Simulation summary

Si₂N₂O (Cmc2₁), sinoite structure, axes c < b < a, shear on (100) along [001], other stresses relaxed | DFT-r2SCAN | length of the most stretched Si–O bond at 0% shear strain: 1.625 Å | length of the most stretched Si–O bond at 1.4% shear strain: 1.625 Å | length of the most stretched Si–O bond at 3.5% shear strain: 1.626 Å | length of the most stretched Si–O bond at 7% shear strain: 1.629 Å | length of the most stretched Si–O bond at 10.5% shear strain: 1.632 Å | length of the most stretched Si–O bond at 14% shear strain: 1.637 Å
SiO₂ (P4₂/mnm), rutile type, tensile loading in the [110] direction, transverse and shear stresses relaxed | DFT-r2SCAN (remark: past the first instability in r2SCAN) | separation of the silicon–oxygen neighbours most extended by the load at 5% applied tensile strain: 1.933 Å | separation of the silicon–oxygen neighbours most extended by the load at 7.5% applied tensile strain: 2.000 Å | separation of the silicon–oxygen neighbours most extended by the load at 10% applied tensile strain: 2.071 Å | separation of the silicon–oxygen neighbours most extended by the load at 12.5% applied tensile strain: 2.145 Å | separation of the silicon–oxygen neighbours most extended by the load at 15% applied tensile strain: 2.220 Å | separation of the silicon–oxygen neighbours most extended by the load at 17.5% applied tensile strain: 2.298 Å